Sc2MgRh4Zn in R-3m, no. 166 by r²SCAN -> lightness in the CIE L*a*b* color space 76, redness (a*) 1, color parameter b* 3, CIELAB chroma C* 3
Sc3Pd2Zn4 in C2/m, no. 12 by r²SCAN -> lightness in the CIE L*a*b* color space 77, redness (a*) -3, color parameter b* 3, CIELAB chroma C* 5
MgPd2Au6 in P42/mnm by r²SCAN -> lightness in the CIE L*a*b* color space 80, redness (a*) 2, color parameter b* 8, CIELAB chroma C* 8
Mg6Ag2Ga in Immm, no. 71 by r²SCAN -> lightness in the CIE L*a*b* color space 93, redness (a*) -1, color parameter b* 0.00, CIELAB chroma C* 1